{"compound": "zirconium germanate (ZrGeO4)", "space_group": "I-4m2, no. 119", "system": "under biaxial strain of +3% in the (110) plane, other dimensions fixed", "method": "GGA-PBEsol", "calculated band-gap energy [eV]": 2.59}
{"compound": "MnRuAs", "space_group": "P-62m, no. 189", "system": "under an applied pressure of 1.5 GPa", "method": "GGA-PBEsol", "dilatation ΔV/V [%]": -0.786}
{"compound": "HfSi", "space_group": "Cmmm", "method": "WC", "remark": "without LO-TO splitting", "highest phonon wavenumber at q = 0 (without LO–TO splitting) [cm^-1]": 317}
{"compound": "Ta2TiVC4", "space_group": "C2/m", "system": "+2% uniaxial strain along [010]", "method": "GGA-PBEsol", "longest V–X distance (X = first-shell neighbor) [Å]": 2.148, "strain averaged over the two transverse directions [%]": -0.452}
{"compound": "LaLuTaNbO8", "space_group": "P2, no. 3", "system": "biaxially strained by -2% in the (010) plane", "method": "AM05", "directionally averaged hole effective mass (harmonic mean) [m_e]": 1.964}
{"compound": "PbBrI", "space_group": "R3m", "system": "+2.4% biaxial strain in the (0001) plane", "method": "optB88-vdW", "calculated band-gap energy [eV]": 2.40}
{"compound": "RbLaAsCl", "space_group": "R3m, no. 160", "method": "GGA-PBEsol", "formation energy from the elements [eV atom⁻¹]": -1.48}
{"compound": "CdCu3O4", "space_group": "Pm", "method": "GGA-PBEsol", "mass density [g/cm³]": 6.418, "mean nearest-neighbour distance [Å]": 1.941, "lattice parameter a [Å]": 5.192, "unit-cell edge length b [Å]": 3.318, "c lattice constant [Å]": 5.565, "angle between the a and c axes of the conventional cell [degrees]": 97.87}